Computed values

Pd3Be [Cmcm] ((110) surface orientation, in-plane transport direction orthogonal to [1-10], no grain boundaries, purely diffuse surface scattering) was studied in r2SCAN + a Boltzmann size-effect model (remark: not checked against measurements; its bulk resistivity comes from a calculation that missed its lab check), where its square-wire resistivity at 295 K and 5 nm linewidth equals 38.1 uOhm cm, its square-wire resistivity at 295 K and 10 nm linewidth equals 23.3 uOhm cm and its square-wire resistivity at 295 K and 20 nm linewidth equals 15.5 uOhm cm.
Within r2SCAN + a Boltzmann size-effect model, LiIr3 [Imm2] ((110) surface orientation, in-plane transport direction orthogonal to [001], no grain boundaries, purely diffuse surface scattering) (remark: not checked against measurements; its bulk resistivity comes from a calculation that missed its lab check) is found to have a square-wire resistivity at 295 K and 5 nm linewidth of 42.4 uOhm cm, a square-wire resistivity at 295 K and 10 nm linewidth of 32.0 uOhm cm and a square-wire resistivity at 295 K and 20 nm linewidth of 26.6 uOhm cm.
Ca2Pt2Cd [Immm] ((111) surface orientation, in-plane transport direction orthogonal to [1-10], no grain boundaries, purely diffuse surface scattering) was studied in r2SCAN + a Boltzmann size-effect model (remark: not checked against measurements; its bulk resistivity comes from a calculation that missed its lab check), where its square-wire resistivity at 295 K and 5 nm linewidth equals 52.9 uOhm cm, its square-wire resistivity at 295 K and 10 nm linewidth equals 32.6 uOhm cm and its square-wire resistivity at 295 K and 20 nm linewidth equals 22.4 uOhm cm.